DFT results

| compound | symmetry | theory | wavelength (dip in reflectance) [nm] | reflectance (dip in reflectance) [%] |
|---|---|---|---|---|
| HfCoB$_{4}$ | Pbam | r²SCAN | 470 | 38 |
| ScRu$_{6}$Al$_{5}$ | Immm | r²SCAN | 550 | 30 |
| Sc$_{5}$Ir$_{4}$Pt | P4/mmm | r²SCAN | 410 | 29 |
| Sc$_{4}$Au$_{2}$In$_{5}$ | P2/m | r²SCAN | 440 | 48 |